DFT results

[PBEsol] BaAg2GeS4 in I222, No. 23, point defect V_Ge^{0}, 32-atom supercell, referenced to the pure elements: defect formation energy = 3.40 eV
[MACE-MPA-0 (machine-learned potential)] Mg6AlO8 in Fm-3m, No. 225, point defect V_O^{0} (5-fold site), 60-atom supercell, referenced to the pure elements: defect formation energy = -0.06 eV
[r2SCAN] FrTl2In in P2_1/m, No. 11, point defect Tl_i^{0}, 32-atom supercell, referenced to the pure elements (remark: doubtful: it includes the strain energy of another functional's geometry): defect formation energy = 1.48 eV
[PET-OMat-S+D3(BJ) (machine-learned potential)] LaYTiO5 in P1, neutral Ti-on-La antisite, 32-atom cell, from the pure elements: defect formation energy = 1.09 eV
[PET-OMat-S (machine-learned potential)] EuMn2As2 in P-3m1, No. 164, point defect B_i^{0}, 30-atom supercell, referenced to the pure elements: defect formation energy = -0.18 eV
[r2SCAN] Sc4AuSeS2 in P2/m, No. 10, point defect V_Au^{0}, 32-atom supercell, referenced to the pure elements: defect formation energy = 1.65 eV
[N12] Sr2IrCu3Ga4 in P-4m2, No. 115, point defect Xe_i^{0}, 30-atom supercell, referenced to the pure elements (remark: doubtful: it includes the strain energy of another functional's geometry): defect formation energy = 5.34 eV
[PBEsol] FeCo2Pt in P4mm, No. 99, point defect V_Co^{0} (next to 8 Co and 4 Fe), 32-atom supercell, referenced to the pure elements: defect formation energy = 1.92 eV
[PET-OMat-S (machine-learned potential)] ordered Ga0.5Al0.5As0.25Sb0.75 in P3m1, No. 156, point defect Ga_Al^{0} (site 2 of 2), 32-atom supercell, referenced to the pure elements: defect formation energy = 0.01 eV
[PET-OMat-S (machine-learned potential)] Sr4Ca3Au2 in C2/m, neutral Sr vacancy (15-fold site), 27-atom cell, from the pure elements: defect formation energy = 0.85 eV
[vdW-DF2] Li2MnZrSe4 in P2/m, neutral Mn vacancy, 32-atom cell, from the pure elements (remark: not the ground state; doubtful: it includes the strain energy of another functional's geometry): defect formation energy = 0.95 eV
[PBEsol] ThTl2F6 in P-62m, No. 189, point defect V_F^{0} (1-fold site), 27-atom supercell, referenced to the pure elements: defect formation energy = 5.15 eV
[r2SCAN] CaPt5Sb in P-1, No. 2, point defect V_Pt^{0} (12-fold site), 42-atom supercell, referenced to the pure elements: defect formation energy = 0.43 eV
[r2SCAN] Sc2AgGa in P4/mmm, neutral Ag-on-Sc antisite, 32-atom cell, from the pure elements: defect formation energy = 1.05 eV
[HSE06] GeSiC in P-3m1, No. 164, point defect Si_C^{0}, 24-atom supercell, referenced to the pure elements (remark: doubtful: it includes the strain energy of another functional's geometry): defect formation energy = -0.62 eV
[TM] Zr2MoGe6 in C222, No. 21, point defect Mo_Zr^{0}, 36-atom supercell, referenced to the pure elements (remark: doubtful: it includes the strain energy of another functional's geometry): defect formation energy = 1.52 eV